Calculated properties

With RPA@PBEsol on r2SCAN+rVV10 geometries, we obtain for a single layer of SnS-type SnTe (at +2% strain along the zigzag axis with the other axis held, uniform polarization reversal at fixed lattice) (remark: not checked against measurements; rough at this method's coarser settings; not at this method's own saddle) a switching barrier of 7.17 meV per 4-atom cell.